Simulation summary

amorphous HfSiO4, Ce on Si's site, mean over sites; HSE06 (remark: this method missed its lab check; a learned potential made the glass); vertical defect level above Ev, charge state 0 to -1: 4.80 eV; vertical defect level below Ec, charge state 0 to -1: 1.13 eV; vertical defect level above Ev, charge state -1 to 0: 2.01 eV; vertical defect level below Ec, charge state -1 to 0: 3.93 eV
glassy Zr33.33O66.67, selenium atom occupying an oxygen site, site-averaged; HSE06 (remark: this method missed its lab check; a learned potential made the glass); vertical defect level above Ev, charge state 0 to +1: 0.80 eV; vertical defect level below Ec, charge state 0 to +1: 4.41 eV
amorphous HfAl2O5, Ti on Hf's site, mean over sites; HSE06 (remark: this method missed its lab check; a learned potential made the glass; only 1 of 6 sites gave a value); vertical defect level above Ev, charge state +1 to 0: 2.46 eV; vertical defect level below Ec, charge state +1 to 0: 3.28 eV
glassy La40O60, phosphorus atom occupying a lanthanum site, site-averaged; HSE06 (remark: this method missed its lab check; a learned potential made the glass); vertical defect level above Ev, charge state 0 to +1: 0.19 eV; vertical defect level below Ec, charge state 0 to +1: 4.53 eV